We ran r²SCAN+rVV10 on (cyclopentadienyl)tris(dimethylamido)hafnium adsorbed on a full inhibitor layer of trimethoxy(propyl)silane (bound by Si(nPr)(OMe)3 + H* → SiC5H13O2* + CH4O; 2.5 per nm²) on amorphous HfO2 with 6.7 OH per nm² (1.19 nm² cell) (remark: one patch of a glass that a learned potential made) and found that its d_min(H_molecule–H_inhibitor) is 2.12 Å, its z-position of the precursor Hf relative to the top heavy atom of the undisturbed layer is 2.3 Å and its total Bader charge of the adsorbed molecule is 0.00 e.
When tetrakis(tert-butoxo)hafnium adsorbed on a full inhibitor layer of ethanol (bound by EtOH → C2H5O* + ½ H2; 6.7 per nm²) on clean tungsten (110) surface (1.48 nm² cell) is calculated with r²SCAN+rVV10, the d_min(H_molecule–H_inhibitor) is 2.20 Å, the z-position of the precursor Hf relative to the top heavy atom of the undisturbed layer is 3.8 Å and the total Bader charge of the adsorbed molecule is 0.00 e.
When tricarbonyl(2,3-dimethylbutadiene)ruthenium adsorbed on a full inhibitor layer of butylphosphonic acid (bound by BuPO3H2 → PC4H10O3* + ½ H2; 5.7 per nm²) on clean ruthenium (0001) surface (1.57 nm² cell) is calculated with r²SCAN+rVV10 (remark: the reference layer relaxed to a lower form), the d_min(H_molecule–H_inhibitor) is 2.22 Å, the z-position of the precursor Ru relative to the top heavy atom of the undisturbed layer is 2.5 Å and the total Bader charge of the adsorbed molecule is 0.00 e.
We ran r²SCAN+rVV10 on (ethylcyclopentadienyl)(pyrrolyl)ruthenium adsorbed on a full inhibitor layer of acetylacetone (enol) (bound by Hacac + NH2* → C5H7O2* + NH3; 3.4 per nm²), less one molecule per cell, on a-Si₃N₄ with 4.3 NH₂/nm² and 4.3 NH/nm² (1.16 nm² cell) (remark: one patch of a glass that a learned potential made; the slab has a lower form) and found that its d_min(H_molecule–H_inhibitor) is 2.20 Å, its z-position of the precursor Ru relative to the top heavy atom of the undisturbed layer is 0.9 Å and its total Bader charge of the adsorbed molecule is 0.01 e.
When (cyclopentadienyl)tris(dimethylamido)hafnium adsorbed on a full inhibitor layer of 2,2,6,6-tetramethyl-3,5-heptanedione (enol) (bound by Hthd + OH* → C11H19O2* + H2O; 1.4 per nm²) on amorphous SiO₂ surface with an OH density of 4.1 nm⁻² (1.45 nm² cell) is calculated with r²SCAN+rVV10 (remark: one patch of a glass that a learned potential made; the reference layer relaxed to a lower form; the slab has a lower form), the d_min(H_molecule–H_inhibitor) is 2.17 Å, the z-position of the precursor Hf relative to the top heavy atom of the undisturbed layer is 0.0 Å and the total Bader charge of the adsorbed molecule is 0.02 e.
We ran r²SCAN+rVV10 on (1-ethyl-1,4-cyclohexadiene)(ethylbenzene)ruthenium adsorbed on a full inhibitor layer of ethanol (bound by EtOH → C2H5O* + ½ H2; 6.7 per nm²) on pristine (100) surface of TiN (1.78 nm² cell) (remark: its electronic state is in doubt) and found that its d_min(H_molecule–H_inhibitor) is 2.20 Å, its z-position of the precursor Ru relative to the top heavy atom of the undisturbed layer is 4.2 Å and its total Bader charge of the adsorbed molecule is 0.00 e.
We ran r²SCAN+rVV10 on pentakis(dimethylamido)tantalum adsorbed on a full inhibitor layer of acetic acid (bound by AcOH → C2H3O2* + ½ H2; 6.7 per nm²) on clean copper (111) surface (1.48 nm² cell) and found that its d_min(H_molecule–H_inhibitor) is 2.29 Å, its z-position of the precursor Ta relative to the top heavy atom of the undisturbed layer is 4.5 Å and its total Bader charge of the adsorbed molecule is 0.00 e.
We ran r²SCAN+rVV10 on tetrakis(dimethylamido)molybdenum adsorbed on a full inhibitor layer of aniline (bound by aniline → C6H6N* + ½ H2; 2.6 per nm²), less one molecule per cell, on bare Mo(110) (1.54 nm² cell) (remark: its electronic state is in doubt) and found that its d_min(H_molecule–H_inhibitor) is 1.93 Å, its z-position of the precursor Mo relative to the top heavy atom of the undisturbed layer is 3.3 Å and its total Bader charge of the adsorbed molecule is 0.11 e.